DFT results

The (11-20) surface plane of AsInTeZn (space group #160) (film 8.6 angstroms in thickness) was studied in HSEsol+SOC, where its electron affinity χ equals 3.8 eV.
The (010) surface plane of silver permanganate (space group #14) (film 12.5 angstroms in thickness) was studied in HSE12s, where its electron affinity χ equals 5.8 eV.
A neutral P vacancy (V_P) (site 4 of 5) in a sheet of AsP5 (30-atom host supercell) was studied in LAK (remark: doubtful), where its electron affinity χ equals 4.6 eV.
The (010) surface plane of Cd3Se2Te (space group #44) (film 13.2 angstroms in thickness) was studied in DFT (PBEsol), where its electron affinity χ equals 4.4 eV.
A neutral S vacancy (next to 1 Nb and 2 V) in a sheet of VMoNbS6 (27-atom cell) was studied in hybrid DFT (HSE06) (remark: doubtful: the k-points may have missed a band edge, or a crossing of bands), where its electron affinity χ equals 5.8 eV.
A sheet of AgSCO3F3 (space group R-3) (2 layers) was studied in HSE06+D3(BJ), where its electron affinity χ equals 3.4 eV.
Within DFT (r2SCAN), a freestanding sheet of ordered In0.75Ga0.25Se (remark: doubtful) is found to have an electron affinity χ of 4.3 eV.
Within r2SCAN+rVV10, the (110) surface plane of lutetium tantalate (space group #12) (film 11.3 angstroms in thickness) is found to have an electron affinity χ of 2.3 eV.